DFT results

formula  system  theory  remark  result
bilayer of WSSe (Se-W-S from the bottom) on MoSe2 in AbA AbA stacking  sites lettered from the bottom, anions in capitals, strained to a common lattice  rev-vdW-DF2  not checked against measurements; sensitive to the choice of valence shells  stacking energy relative to AbA BcB 69.40 meV per unit cell; van der Waals gap (distance between facing atomic planes) 3.796 Å
bilayer of WSSe (Se-W-S from the bottom) on MoSSe (S-Mo-Se from the bottom) in AbA CaC stacking  sites lettered from the bottom, anions in capitals, strained to a common lattice  r2SCAN+rVV10  not checked against measurements  stacking energy relative to AbA BcB -0.83 meV per unit cell; van der Waals gap (distance between facing atomic planes) 3.321 Å; electrostatic potential of the top vacuum region relative to the bottom one 91.0 mV; in-plane rigid-layer mode frequency 15.9 cm^-1; layer-breathing mode (LBM) frequency for rigid layers 28.5 cm^-1; transferred electron density Δn (bottom layer → top layer) -1.94 ×10¹² cm⁻²